DFT results

- Zr₂TiCN₂ (P3m1): rSCAN density of states within about 0.4 eV of the Fermi level 0.303 states/eV per atom
- Ba₂AuN (R3m): BEEF-vdW (remark: doubtful) mean electron mass 0.46 m_e
- TaPtAl (F-43m): r²SCAN volume 18.3 Å³/atom
- Hf4InSn (P4/mcc): r²SCAN+SOC (remark: doubtful: it includes the strain energy of another functional's geometry) energy of formation -0.22 eV/atom
- Hf₂RhAu₃ (P4mm): PET-OMat-S (machine-learned potential) bulk modulus 163 GPa
- Ag₃CuI₄ (I-42m): HSE theoretical widest gap near the Fermi level 2.400 eV, theoretical gap between filled and empty levels 2.400 eV
- Y₂NiZn (Fm-3m): SevenNet-l3i5 (machine-learned potential) energy of formation -0.35 eV/atom
- Co₃Ru₃Ni₂Cu₆ (Amm2): GGA-PBEsol density 10.12 g/cm³, mean distance to the nearest neighbour 2.477 Å, lattice constant a 3.593 Å, lattice constant b 3.591 Å, lattice constant c 24.90 Å, mean distance from Co to its 12 nearest neighbours 2.529 Å
- SrLa2Bi9 (P4/mmm), neutral La interstitial, 24-atom cell: HSE (remark: doubtful) density of states within about 0.4 eV of the Fermi level 0.390 states/eV per atom
- BaSr₂GaO₄F (I4/mcm), Pb dopant on a Ga site (Pb_Ga), 1 in 4: HSE theoretical widest gap near the Fermi level 2.096 eV, theoretical gap between filled and empty levels 1.446 eV, net spin moment of the cell 1 μB, largest spin moment on one atom 0.171 μB
- beta-tungsten disilicide, Ir dopant on a W site (Ir_W), 1 in 9: N12 theoretical gap between filled and empty levels 0.000 eV
- Ti₁₂Al₃CdP₂ (P-6): r²SCAN energy of formation -0.54 eV/atom
- FePt₂Ga (I4/mmm), (1 0 0)-oriented surface, 7.8 Å film: SCAN+rVV10 work function 5.15 eV
- Sn₂Si₅CGe₆ (P1), neutral Ge monovacancy (V_Ge) (site 2 of 6), 28-atom cell: GGA-PBEsol theoretical gap between filled and empty levels 0.000 eV
- YScRhPt (P4mm), (1 1 0)-oriented surface, 7.0 Å film: r²SCAN work function 3.64 eV
- Ba₃Ag₅ (Cmcm), (1 1 0)-oriented surface, 8.9 Å film: HSE (remark: doubtful: it includes the strain energy of another functional's geometry) surface energy 0.57 J/m2